Calculated properties

r2SCAN+rVV10 gives Pb(111) bonded to V-terminated SrVO3(001) (cubic perovskite structure) a work of separation of 0.66 J/m², a work of adhesion (at most twice the metal's surface energy) of 0.66 J/m², a contact angle of 66 degrees and a spacing of 2.80 Å.
r2SCAN+rVV10 predicts that Mg(0001) bonded to NbB(111) (CrB structure) has a work of separation of 2.45 J/m², a work of adhesion (at most twice the metal's surface energy) of 1.33 J/m², a contact angle of 0 degrees and a spacing of 1.97 Å.
r2SCAN+rVV10 predicts that Cmcm BaPd(010) covered by P63/mcm Y5Si3(10-10) has a work of separation of 1.28 J/m², a shortest distance across of 2.83 Å and a contact potential of 0.85 eV.
r2SCAN+rVV10 predicts that Immm Nb3B4(001) on P63/mmc Mo2GaC(10-10) has a work of separation of 3.72 J/m², a shortest distance across of 2.23 Å and a contact potential of -0.06 eV.
r2SCAN+rVV10 predicts that P63/mmc SrIn2P2(10-10) covered by Pm-3m BaZrO3(110) has a work of separation of 0.80 J/m², a shortest distance across of 2.17 Å and an interface dipole of 0.12 eV.
r2SCAN+rVV10 predicts that P63/mmc Cr2AlC(0001) covered by P-62m Pd2Si(11-21) has a work of separation of 4.31 J/m², a shortest distance across of 2.38 Å and a contact potential of 0.34 eV.
r2SCAN+rVV10 predicts that P-4m2 InGaAs2(100) [zincblende (110)] covered by Cmcm ScSi(010) (remark: this method failed a lab check: work of separation) has a work of separation of 1.40 J/m².
r2SCAN+rVV10 gives Pnma SrIn2O4(100) covered by P6/mmm HfB2(11-20) (remark: this method failed a lab check: work of separation) a work of separation of 3.14 J/m².
r2SCAN+rVV10 predicts that P-6m2 TaN(10-11) on R-3m Sb(0001) has a work of separation of 2.37 J/m², a shortest distance across of 2.82 Å and a contact potential of 0.31 eV.
r2SCAN+rVV10 predicts that Pa-3 RuTe2(111) covered by Fm-3m LaMg3(111) (remark: this method failed a lab check: work of separation) has a work of separation of 3.33 J/m².
r2SCAN+rVV10 gives R-3m RbSmSe2(10-14) covered by F-43m GaN(110) a work of separation of 1.29 J/m², a shortest distance across of 2.36 Å and an interface dipole of 1.48 eV.
r2SCAN+rVV10 gives F-43m CdSe(110) on Cmcm BaCu4S3(010) a work of separation of 0.41 J/m², a shortest distance across of 2.85 Å and an interface dipole of 1.71 eV.
r2SCAN+rVV10 gives P63/mmc ZrNi3(10-10) on R-3m Bi2Se3(0001) (remark: this method failed a lab check: work of separation) a work of separation of 1.82 J/m².
r2SCAN+rVV10 gives I41md TaAs(103) covered by Cmcm HfTe5(010) a work of separation of 0.42 J/m², a shortest distance across of 2.75 Å and a contact potential of -0.46 eV.
r2SCAN+rVV10 gives Pna21 CdP2(100) covered by Fm-3m Ir(100) (remark: this method failed a lab check: work of separation) a work of separation of 2.73 J/m².
r2SCAN+rVV10 predicts that R-3m SrNiF6(11-20) covered by P42/mnm RuO2(110) (remark: this method failed a lab check: work of separation) has a work of separation of 0.72 J/m².